{"formula": "KSb(SO4)2", "sg": "P21/c", "xc": "r2SCAN", "quadrupole coupling size (Sb) [MHz]": 388, "highest NQR line (Sb) [MHz]": 116}
{"formula": "monoclinic Na2CaPuCl8", "sg": "P2/m, No. 10", "xc": "r2SCAN+U", "volume [Å³ per atom]": 28.3}
{"formula": "tetragonal Fr5AuPoO2", "sg": "P4/mmm, No. 123", "xc": "r2SCAN+rVV10", "field gradient Vzz (Po) [×10²¹ V/m²]": 2.53, "field gradient's asymmetry (Po)": 0.00, "field gradient Vzz (O) [×10²¹ V/m²]": 11.0, "field gradient's asymmetry (O)": 0.00, "quadrupole coupling size (O) [MHz]": 6.80, "highest NQR line (O) [MHz]": 2.04}
{"formula": "orthorhombic BaCeW2N6", "sg": "Amm2, No. 38", "xc": "HSE06", "computed band gap [eV]": 0.71}